Calculated properties

Task: estimate the r2SCAN+U result for manganese indium fluoride (Mn3In3F11) (No. 1).
Answer: calculated density 4.70 g/cm³ and energy above the convex hull of competing phases 41 meV atom⁻¹

Task: estimate the r²SCAN result for SrSnO (P4/nmm).
Answer: calculated density 4.50 g/cm³, energy above the convex hull of competing phases 483 meV atom⁻¹, cohesion energy 4.13 eV/atom and electronic DOS g(EF) 0.67 per eV per atom

Task: estimate the r²SCAN result for molybdenum silicide (Mo9Si) (No. 10) (ISPIN = 1).
Answer: calculated density 9.69 g/cm³, cohesion energy 5.60 eV/atom and electronic DOS g(EF) 0.454 per eV per atom

Q: What does r²SCAN give for cobalt indium nitride (Co6InN3) (No. 8)?
A: The calculated density is 7.65 g/cm³, the energy above the convex hull of competing phases is 226 meV atom⁻¹, the cohesion energy is 4.31 eV/atom and the electronic DOS g(EF) is 0.48 per eV per atom.

Task: estimate the r²SCAN result for barium lanthanum niobium oxide (BaLaNbO5) (No. 1).
Answer: calculated density 6.27 g/cm³, energy above the convex hull of competing phases 30 meV atom⁻¹ and cohesion energy 6.67 eV/atom

Task: estimate the r²SCAN result for tantalum vanadium nitride (Ta2VN5) (No. 14).
Answer: calculated density 8.23 g/cm³, energy above the convex hull of competing phases 102 meV atom⁻¹ and cohesion energy 6.65 eV/atom

Q: What does r²SCAN give for barium bismuth copper fluoride (BaBiCuF7) (No. 13)?
A: The calculated density is 6.20 g/cm³, the energy above the convex hull of competing phases is 10 meV atom⁻¹ and the cohesion energy is 4.31 eV/atom.

Q: What does r2SCAN+U give for Co2MnO6Si (No. 14)?
A: The calculated density is 4.85 g/cm³ and the energy above the convex hull of competing phases is 52 meV atom⁻¹.

Q: What does r2SCAN+rVV10 give for ScMg3TiSb4 (C2)?
A: The calculated density is 4.56 g/cm³, the energy above the convex hull of competing phases is 56 meV atom⁻¹, the cohesion energy is 3.46 eV/atom and the electronic DOS g(EF) is 0.15 per eV per atom.

Task: estimate the r2SCAN+rVV10 result for In2Ge2Te5 (P312).
Answer: calculated density 5.81 g/cm³, energy above the convex hull of competing phases 78 meV atom⁻¹, cohesion energy 3.08 eV/atom and electronic DOS g(EF) 0.12 per eV per atom

Task: estimate the r²SCAN result for GaN5SiTi2 (No. 141).
Answer: calculated density 4.72 g/cm³, energy above the convex hull of competing phases 112 meV atom⁻¹, cohesion energy 5.79 eV/atom and electronic DOS g(EF) 0.07 per eV per atom

Q: What does r²SCAN give for lanthanum titanium oxide (La2TiO5) (No. 62)?
A: The calculated density is 5.44 g/cm³ and the cohesion energy is 7.02 eV/atom.
Experimentally, it has a density of 5.5 g/cm³.